Computed values

## gas-phase dissociative electron attachment e⁻ + GeMe3(NMe2) → GeMe2(NMe2)⁻ + CH3
B2GP-PLYP-D3(BJ)//ωB97X-D3(BJ) results
remark: not checked against measurements
0 K thermochemical threshold energy: 2.00 eV

## gas-phase dissociative ionization e⁻ + InH3(NMe3) → InH2(NMe3)⁺ + H + 2 e⁻
B2GP-PLYP-D3(BJ)//ωB97X-D3(BJ) results
remark: not checked against measurements
0 K thermochemical threshold energy: 8.45 eV